AuCuSn3 in P-1, neutral Cu-on-Au antisite, 30-atom cell, from the pure elements by HSE (remark: doubtful: it includes the strain energy of another functional's geometry) -> E$_{form}$ 0.29 eV
CsLi$_2$Sb in Pmmn, neutral missing Li atom, 32 atoms per supercell by r²SCAN -> average displacement of first-nearest-neighbor atoms away from the defect site -0.048 angstrom, largest atomic shift in the host crystal 0.261 angstrom
HfTiInAl in P4mm, neutral In vacancy, 32-atom cell, from the pure elements by HSE (remark: doubtful: it includes the strain energy of another functional's geometry) -> E$_{form}$ 2.40 eV
Ca8PN4 in F-43m, C substituting for N, 25% C by v2-sregTM (remark: doubtful: the average over energy may be far from the value at the Fermi level itself, and can even change the other way) -> density of states N(E) averaged over approximately E$_F$ ± 0.4 eV 0.598 states/eV per atom